Calculations on N2O adsorbed on Si(100)-(2×1), with one OH and one H on each dimer, and every OH on the same side of the row (coverage 0.85 per nm², intact) with ωB97M-V//r2SCAN+rVV10 (remark: not checked against measurements; at best metastable, as a reacted form is lower in r2SCAN+rVV10) yield an adsorbate binding energy E_b (more negative = stronger binding) of -0.26 eV.

Calculations on the H-transfer step from adsorbed CH3C(C)CH3 to the Mo(110) surface, CH3C(C)CH3* → CH3C(C)CH2* + H* with harmonic transition-state theory on rev-vdW-DF2 (remark: this method missed its lab check on barriers) yield a log10(k_f/s⁻¹) at 200 °C of 9.3, a log10(k_f/s⁻¹) at 300 °C of 9.9, a log10(k_f/s⁻¹) at 400 °C of 10.3 and a log10 of the backward rate constant in site⁻¹ s⁻¹ at 300 °C and unit coverages of 3.6.

With r2SCAN+rVV10, we obtain for the reaction [C5H7O2]* + Ru(tmm)(CO)3 → [C5H7O2]Ru(tmm)(CO)2* + CO (Ru(tmm)(CO)3 = tricarbonyl(trimethylenemethane)ruthenium) at a full inhibitor layer of acetylacetone (enol) (bound by Hacac → C5H7O2* + ½ H2; 2.5 per nm²), less one molecule per cell, on bare (0001) face of ruthenium (1.57 nm² supercell) (remark: not checked against measurements; the top may be a constrained point on the way into the layer) an apparent activation energy relative to the separated reactants of 0.05 eV.

Calculations on the reaction C3H9OSi* + H* → C3H10OSi at a full inhibitor layer of methoxytrimethylsilane (bound by SiMe3(OMe) + H* → SiC3H9* + CH4O; 2.5 per nm²) on a-HfO2 (6.7 OH/nm²) (1.19 nm² supercell) with transition-state theory on optB88-vdW//r2SCAN+rVV10 (remark: r2SCAN+rVV10 missed its lab check on layers' densities and losses; one patch of a glass that a learned potential made) yield an Arrhenius activation energy in the forward direction at 250 °C of 0.65 eV, a log10 of the forward reaction rate constant in s⁻¹, T = 250 °C of 6.2, an activation energy from the local Arrhenius slope for gaseous product desorption at 250 °C of 1.45 eV and a base-10 logarithm of the product desorption rate constant in s⁻¹ at 250 °C of 4.5.